compound  case  functional  remark  Arrhenius activation energy for molecular desorption (250 °C) [eV]  log10 of the rate constant for non-dissociative desorption in s⁻¹ at 150 °C  log10 of the rate constant for non-dissociative desorption in s⁻¹ at 250 °C  log10 of the rate constant for non-dissociative desorption in s⁻¹ at 350 °C
amorphous SiO₂ film surface with an areal OH density of 4.1/nm²  Mo(CO)6 adsorbed on a full inhibitor layer of (dimethylamino)trimethylsilane (bound by SiMe3(NMe2) + H* → SiC3H9* + C2H7N; 2.8 per nm²), less one molecule per cell,, 1.45 nm² cell  transition-state theory on HSE06-D3(BJ)//r2SCAN+rVV10  not checked against measurements; one patch of a glass that a learned potential made; the slab has a lower form; with estimated vibrations  0.58  9.5  10.9  11.8
amorphous Al2O3 with 7.2 OH per nm²  HfCl4 adsorbed on a full inhibitor layer of butylphosphonic acid (bound by BuPO3H2 + OH* → PC4H10O3* + H2O; 5.4 per nm²), less one molecule per cell,, 1.11 nm² cell  transition-state theory on ωB97M-V//r2SCAN+rVV10  not checked against measurements; it binds more strongly between the inhibitors; one patch of a glass that a learned potential made; rates may be too high at low temperature; the reference layer relaxed to a lower form; the slab has a lower form; with estimated vibrations  0.97  5.9  8.2  9.7